Computed values

AuPt4Zr5 in P4/mmm | r²SCAN+rVV10 | volume 18.1 Å³ per atom
CsInS2 in R-3m | MACE-MPA-0 (machine-learned potential) | elastic constant C44 19.28 GPa | Poisson's ratio (Hill average) 0.303 | longitudinal speed of sound in a polycrystal 3.870 km/s | transverse speed of sound in a polycrystal 2.056 km/s | elastic Debye temperature 226.0 K
Cu2MgCl6 in C2/m | HSE | calculated band gap 2.12 eV
BeCd4S5 in I-4m2 | r²SCAN | bulk modulus 66 GPa
C10H10Au2Cl2N2S2 in P-1 | r²SCAN+rVV10 | calculated smallest direct gap 2.063 eV
V3Pb4O10 in I4/mmm | mBEEF (remark: doubtful: it includes the strain energy of another functional's geometry) | formation energy -1.90 eV per atom
TiNiAgAl in F-43m | GGA-PBEsol | formation energy -0.22 eV per atom
UYO4 in P4/mmm, +0.8% biaxial strain in the (001) plane | r²SCAN | volume 12.8 Å³ per atom